DFT results

Calculations on Cs2AuGaH6 (Cm) with DD-RSH-CAM yield a calculated direct band gap of 5.563 eV. Calculations on ScPOTeSe2 (P1) with HSE06 yield a calculated direct band gap of 1.808 eV, a directionally averaged hole effective mass (harmonic mean) of 0.746 m_0, a GH of 10.82 GPa, a polycrystalline Young's modulus (Hill) of 28.23 GPa, a Poisson's ratio (Voigt–Reuss–Hill average) of 0.305 and a longitudinal sound velocity vl (polycrystalline) of 3.130 km s⁻¹.